Computed values

crystal & space group & case & method & result \\
\hline
Mn$_{3}$AlB$_{4}$ & Pmmm & double counting: fixed, kelvin: 600 & r2SCAN+DMFT at 600 K with a fixed double counting & minimum of the magnetic-ion character at the VBM and at the CBM (DMFT, 0 if gapless or if the gap is set by a wide band) 0.00 % \\
NaNbN$_{2}$ & Pna2$_{1}$ & - & HSE06 & computed min. direct gap 3.57 eV \\